Simulation summary

Within r²SCAN, Li2ScMgSnSb (P3m1, trigonal) is found to have a phonon mean-free-path at a normalised accumulated thermal conductivity of 0.5 at 300 K (Peierls–Boltzmann equation, r²SCAN) of 20.4 nm, a four-phonon contribution to the total scattering rate of heat-carrying phonons at 300 K (BTE, r2SCAN) of 8.8 % and a proportion of κ_lat remaining with grain-boundary scattering in 50 nm grains at 300 K (r²SCAN meta-GGA) of 68 %.
Within a symmetry test for polarity (on r2SCAN+D4's structure), bismuth selenobromide (BiSeBr) (Pnma, orthorhombic) is found to have an intrinsic coercive field of 0 MV/cm.
ScAsO4 (I41/amd) (temperature: 300) was studied in Boltzmann equation in PET-MAD, on a structure that the potential relaxed and DFT didn't, where its MLIP-BTE ⟨κ_lat⟩ at 300 K equals 11.06 W/(m·K), its lattice contribution to the thermal conductivity at 300 K, maximum over all directions (Boltzmann transport, machine-learnt potential) equals 13.62 W/(m·K), its Boltzmann-transport lattice thermal conductivity κl along the poorest-conducting direction at 300 K from a machine-learned force field equals 9.77 W/(m·K), its max-to-min anisotropy ratio of the phonon thermal conductivity at 300 K from BTE calculations with a machine-learned force field equals 1.39, its isotopically pure mean κL at 300 K (MLIP, BTE) equals 11.07 W/(m·K) and its average phonon broadening relative to mode frequency at 300 K from the BTE with a machine-learning force field equals 1.49 %.
Within Boltzmann equation in r2SCAN+rVV10, LaHBr2 (R3m, rhombohedral) (temperature: 300) is found to have a mean κ_lat at T = 300 K obtained by solving the phonon Boltzmann equation with r2SCAN force constants of 6.50 W/(m·K), a smallest principal value of the lattice thermal conductivity tensor at 300 K from the Boltzmann transport equation with r²SCAN of 1.30 W/(m·K), a κL,max/κL,min (r2SCAN+vdW, 300 K) of 7, a mean relative phonon linewidth at 300 K (dispersion-corrected r2SCAN) of 1.0 % and a wave-like tunneling fraction of the lattice thermal conductivity at 300 K from the Boltzmann transport equation with r2SCAN of 1.00 %.
Within r2SCAN+rVV10, Rb2Li2Mg3H4F6 (I4/mmm) is found to have an E_form of -2.2 eV per atom.
K3Na2LiAsP17 (P1, triclinic) (temperature: 300) was studied in r²SCAN, where its lattice thermal conductivity along the most conductive direction at 300 K (BTE, r2SCAN) equals 0.33 W/(m·K), its average lattice thermal conductivity κL at 300 K without isotope scattering (Boltzmann transport equation, r2SCAN) equals 0.32 W/(m·K), its four-phonon contribution to the total scattering rate of heat-carrying phonons at 300 K (BTE, r2SCAN) equals 25.9 %, its phonon mean-free-path at a normalised accumulated thermal conductivity of 0.5 at 300 K (Peierls–Boltzmann equation, r²SCAN) equals 8.8 nm, its r2SCAN phonon thermal conductivity in the a direction at 300 K from Boltzmann transport theory equals 0.31 W/(m·K) and its lattice contribution to the thermal conductivity along b at 300 K (Boltzmann transport, r2SCAN meta-GGA) equals 0.33 W/(m·K).
nitryl fluoride (NO2F) (Cmcm, orthorhombic) was studied in r2SCAN+rVV10, where its elastic shear modulus equals 5 GPa and its tensile modulus equals 12 GPa.
Cu2MgTiO4 (P2/m, monoclinic) was studied in r2SCAN+U, where its static dielectric constant κ equals 20.
Within Boltzmann equation in PET-OMat, on a structure that the potential relaxed and DFT didn't, NiPtO3 (R-3, rhombohedral) (temperature: 300, grain: 50) is found to have a coherence fraction κC/κL at 300 K (MLIP, BTE) of 0.88 %, a four-phonon scattering fraction for heat-carrying phonons at 300 K (BTE, MLIP) of 5.7 %, a MFP below which phonons contribute 50% of κ_lat at 300 K (ML potential, BTE) of 98.6 nm, a phonon thermal conductivity along a at 300 K from the BTE with MLIP force constants of 23.79 W/(m·K), a κ_lat along the b axis at 300 K from the phonon Boltzmann equation with a machine-learned potential of 23.79 W/(m·K) and a lattice contribution to the c-axis thermal conductivity at 300 K from Boltzmann transport theory with a machine learning potential (MLP) of 14.07 W/(m·K).
Within DD-RSH-CAM with spin-orbit coupling, AgMg2GaSe4 (I-42m, tetragonal) is found to have a calculated difference between the lowest direct and fundamental band gaps (E_dir − Eg) in DD-RSH-CAM of 0.00 eV.
As measured, ZnSiO3 (amorphous) has a refractive index of 1.65 (at 589 nm). Within r2SCAN, of the electrons alone, at long wavelengths, zinc metasilicate (ZnSiO3) (R3c, rhombohedral) is found to have a Δn of 0.026 and a refractive index of 1.929.
PbYBiZrO6 (R3, rhombohedral) was studied in HSE06 with spin-orbit coupling, where its direct–fundamental bandgap difference ΔEg in HSE06 with SOC equals 0.06 eV, its valence-band-edge valley splitting calculated with HSE06 equals 10 meV and its proportion of Rashba-type spin texture at the CB edge calculated with HSE06 equals 49 %.
Within r²SCAN, NaBaAg (Cmcm) is found to have a volume per atom of 38 Å³ per atom.
Within r2SCAN+rVV10, AgCuSnTe3 (P21/m) is found to have a volume per atom of 26 Å³ per atom.
Ta10Ga5GeC2 (Amm2) was studied in r2SCAN, intrinsic part, bands filled at 300 K, where its σSH (r2SCAN) equals -1496 ħ/e S/cm and its SHC for spin along the spin-current direction (r2SCAN) equals 42 ħ/e S/cm.
Within HSE06, with r2SCAN's spin-orbit correction, indium disilicate (In2Si2O7) (P21/c, monoclinic) (wavelength: 248, thickness: 2000, diameter: 80, bias: 5, gap: HSE06, bands: semilocal) is found to have a calculated bandgap of the photodiode absorber of 4.51 eV.
bismuth(III) oxide (Bi2O3) (C2/c, monoclinic) was studied in DD-RSH-CAM with spin-orbit coupling, where its calculated difference between the lowest direct and fundamental band gaps (E_dir − Eg) in DD-RSH-CAM equals 0.11 eV.
Within r²SCAN, Co15Al13 (R-3, rhombohedral) is found to have an E_form of -0.5 eV per atom.
Within r2SCAN+DMFT at 600 K, Ba2Sr2NiCrOs2O12 (R-3m) (double counting: following, bands: r2scan, kelvin: 600) is found to have a relative change in ρ at one-tenth of the assumed scattering rate of 76 %.
HgCd3Se4 (P-43m, cubic) (temperature: 300) was studied in r2SCAN+rVV10, where its κph ∥ c (300 K, BTE, r2SCAN) equals 1.15 W/(m·K).
FeSn2SbO8 (Cmmm, orthorhombic) was studied in r2SCAN+U, where its D_calc equals 6.47 g/cm3 and its decomposition energy (negative if stable) equals 8 meV atom⁻¹.
NiGe2SiO7 (P1, triclinic) was studied in r2SCANh, where its calculated Eg (direct) equals 4.60 eV, its calculated Eg^SOC equals 4.55 eV, its D_calc equals 5.00 g/cm3 and its decomposition energy (negative if stable) equals 59 meV atom⁻¹.
Ra3La(BO3)3 (R-3) was studied in HSE06, where its calculated Eg (direct) equals 5.68 eV and its calculated Eg^SOC equals 5.62 eV.
Within r2SCAN+U, MnVO3 (Cc, monoclinic) is found to have a B0 of 173 GPa.
Within r²SCAN, the (101) surface plane of Mg5Hg2Ga (I4/mcm, tetragonal) is found to have a workfunction of 3.8 eV.
Within r²SCAN, Ti4SiN3 (P-3m1, trigonal) is found to have a volume per atom of 11 Å³ per atom.
Within r²SCAN, the (010) surface of HfZrO4 (Cmmm) is found to have an IP of 7.4 eV.
Within r2SCAN, for the best-conducting or the mean polarisation, Mg2AlTi9N12 (R3m, rhombohedral) is found to have an energy ħω_pl of the lowest plasma resonance (highest-conductivity or mean polarisation) of 2.06 eV.
Sr2AlRhO6 (Fm-3m, cubic) was studied in PBEsol, where its elastic shear modulus equals 102 GPa and its tensile modulus equals 258 GPa.
Nb2MoO8 (Cm) was studied in HSE06, on the structure from r2SCAN+rVV10, of the electrons alone, at long wavelengths, where its birefringence at the HSE06 level equals 0.173 and its n (HSE06) equals 2.347.
Ba2CuTe4 (P-4m2) (wavelength: 633, thickness: 10) was studied in r2SCAN, from the optical spectrum, where its plasma frequency ωp of the free electrons equals 4.30 eV.
MgTe8 (C2) was studied in r2SCAN+rVV10, where its E_form equals -0.2 eV per atom.